Computed values

formula; case; functional; remark; result
H interstitial in amorphous In-Zn-O (In:Zn = 1:2); simulation cell of 156 atoms, sample ID 7, Fermi level at the conduction band bottom, energies vs. ½H2; DFT (r2SCAN); "a learned potential made the glass; the activation energy is too high, to judge by measurements; a lower path may be missing"; formation energy of the most stable site plus percolation barrier for migration, charge +1 -0.09 eV
H at an interstitial site in amorphous In-Ga-Zn oxide (In:Ga:Zn = 4:2:3 at. ratio); simulation cell of 168 atoms, sample ID 4, Fermi level at the conduction band bottom, energies vs. ½H2; DFT (r2SCAN); "a learned potential made the glass; the activation energy is too high, to judge by measurements"; formation energy of the most stable site plus percolation barrier for migration, charge +1 0.03 eV
oxygen vacancy in 2:1:2 amorphous In-Ga-Zn oxide (In:Ga:Zn cation ratio); simulation cell of 161 atoms, sample ID 6, Fermi level at the conduction band bottom, energies vs. ½O2; hybrid DFT (HSE06); "a learned potential made the glass; not checked against measurements; the highest saddle's energy is only estimated; corrected for the glass's own relaxation"; formation energy of the most stable site plus percolation barrier for migration, charge +2 3.28 eV
O-vacancy defect in an a-In-Ga-O film composition of In:Ga = 3:1 (atomic); simulation cell of 180 atoms, sample ID 8, Fermi level at the conduction band bottom, energies vs. ½O2; HSE06 (relaxed in HSE06); "a learned potential made the glass; not checked against measurements; the highest saddle's energy is only estimated; corrected for the glass's own relaxation"; formation energy of the most stable site plus percolation barrier for migration, charge +2 2.77 eV
interstitial H in amorphous InGaZnO4 of low density (5.24 g/cm³); 168-atom sample no. 7, Fermi level at the conduction band minimum, against ½H2; DD-PBE0; "a learned potential made the glass; the activation energy is too high, to judge by measurements"; formation energy of the most stable site plus percolation barrier for migration, charge +1 0.86 eV
oxygen vacancy in 1:3:2 amorphous In-Ga-Zn oxide (In:Ga:Zn cation ratio); simulation cell of 168 atoms, sample ID 7, Fermi level at the conduction band bottom, energies vs. ½O2; HISS; "a learned potential made the glass; not checked against measurements"; formation energy of the most stable site plus percolation barrier for migration, charge +2 5.72 eV
oxygen vacancy in 2:1:3 amorphous In-Ga-Zn oxide (In:Ga:Zn cation ratio); simulation cell of 162 atoms, sample ID 1, Fermi level at the conduction band bottom, energies vs. ½O2; HSE06 (relaxed in HSE06); "a learned potential made the glass; not checked against measurements; corrected for the glass's own relaxation"; formation energy of the most stable site plus percolation barrier for migration, charge +2 2.74 eV
an O vacancy in amorphous In-Ga oxide (In:Ga = 2:1); 180-atom sample no. 2, Fermi level at the conduction band minimum, against ½O2; hybrid DFT (HSE06); "a learned potential made the glass; not checked against measurements; the highest saddle's energy is only estimated"; formation energy of the most stable site plus percolation barrier for migration, charge +2 2.93 eV